First-principles data

GeSi5N8 (space group I-4), neutral missing Si atom (site 1 of 2), 28-atom simulation cell, with respect to the elemental phases
functional: DFT (LDA)
ΔE_f: 11.45 eV